Calculated properties

| compound | space group | functional | result |
|---|---|---|---|
| BiHg4Se2Cl5 | P21/c, no. 14 | r2SCAN+rVV10 | magnetic moment per atom 0.0 μB/atom |
| CsNaTl2Cl6 | R3, no. 146 | r2SCAN+rVV10 | average volume per atom 29 A^3/atom |